Computed values

formula, system, method, remark, result
trigonal yttrium oxide fluoride, boron-for-oxygen substitution (B_O), DD-RSH-CAM, the host's gap may be too wide, trap level E_t − E_v (-2/-3) 7.04 eV; trap depth E_c − E_t (-2/-3) 1.49 eV
interstitial H near the Si3N4/Si(001) interface, "Δz = 1.0 Å into Si from interface 1, 1 N bonded in the +1 state, 1 Si in the -1 state", r2SCAN, one site in one model; a metastable level in HSE06; the same calculation in HSE06 missed its lab check, Fermi energy relative to the Si VBM at which charge states 0 and -1 are equally stable 0.24 eV
gaseous GeH3(OiPr), name: isopropoxygermane, ωB97X-D3(BJ), -, max. bond angle H-Ge-O 111 degrees
reaction Ru(tmm)* + O* → Ru* + CH2C(CH2)CH2O* on Ru(0001), tmm: trimethylenemethane, rev-vdW-DF2, "this method missed its lab check; the saddle is only one stage's, and another may be higher; a much lower path may exist; DFT didn't follow the whole path", E_a relative to separately adsorbed reactants 2.09 eV
methylated a-SiO2 (SiOCH model) with 2.8 Si-CH3 and 1.4 OH per nm², "(1-ethyl-1,4-cyclohexadiene)(ethylbenzene)ruthenium adsorbed on a full inhibitor layer of (dimethylamino)trimethylsilane (bound by SiMe3(NMe2) + H* → SiC3H9* + C2H7N; 0.7 per nm²), in-plane cell area 1.45 nm²", ωB97M-V//r2SCAN+rVV10, not checked against measurements; crowded by its periodic images; one patch of a glass that a learned potential made; the slab may have a lower form, E_ads of the molecule (negative = bound) -0.90 eV
"ZrO2 in the antipolar orthorhombic phase, space group Pbca (No. 61)", "film constrained in plane to the (111) net of the polar phase, biaxially strained by +1%, in its own energetically favored orientation", r2SCAN+rVV10, -, Zr effective coordination number 6.8; average length of bonds to Zr 2.158 angstrom; O effective coordination number 3.4; average length of bonds to O 2.157 angstrom
reduced-density amorphous InGaZnO4 (ρ = 5.24 g cm⁻³), "O atom (neighbours Ga at 1.81 Å (which has 4 O), Ga at 1.89 Å (4 O), In at 2.19 Å (6 O); 2.63 Å from the defect) at an O vacancy (charge +1; the missing O was bonded to 2 Ga and 1 Zn; nearest metals Ga at 1.8 Å, Ga at 1.8 Å, Zn at 2.2 Å, Ga at 3.2 Å and In at 3.4 Å)", LAK on r2SCAN geometries, not checked against measurements; a learned potential made the glass; this form is never the stable one in HSE06, ¹⁷O isotropic hyperfine coupling constant -51.8 MHz; ¹⁷O hyperfine tensor eigenvalue closest to zero -41.4 MHz; ¹⁷O hyperfine tensor eigenvalue of second-largest magnitude -42.0 MHz; largest-magnitude principal component of the oxygen-17 hyperfine interaction -72.1 MHz
gas-phase reaction WCl4(NMe2)2 → WCl4(NMe2) + NMe2, -, PBE0-D3(BJ), not checked against measurements, "bond dissociation enthalpy (BDE) at 298 K 192.3 kJ mol⁻¹; ΔS(298 K, 1 bar) for the reaction 201 J/(mol K)"